Simulation summary

CuSrO6I in P312, (11-20) slab, 10.3 Å thick film
functional: r2SCAN+D4
magnetic moment: 0.11 μB per atom

Co2Fe7 in P-3m1, (10-10) slab, 3.4 Å thick film
functional: LDA
magnetic moment: 2.53 μB per atom

H2MnOCl2 in Pnma, (100) slab, 13.3 Å thick film
functional: PBEsol+U
magnetic moment: 0.83 μB per atom

CoCaF4 in I4_1/a
functional: LDA
magnetic moment: 0.50 μB per atom

Mn6Nb7 in R-3m, (10-11) slab, 8.4 Å thick film
functional: r2SCAN
magnetic moment: 1.11 μB per atom

PdPtCoV in I-4m2, (100) slab, 7.5 Å thick film
functional: r2SCAN
remark: doubtful: the cells may be in different spin or electronic states, so their differences needn't come from the stated change
magnetic moment: 0.39 μB per atom

CaCoMnGe2 in I-4m2
functional: WC
magnetic moment: 0.48 μB per atom

NiCo2Ru in P-6m2, (11-20) slab, 7.7 Å thick film
functional: PBEsol
magnetic moment: 1.01 μB per atom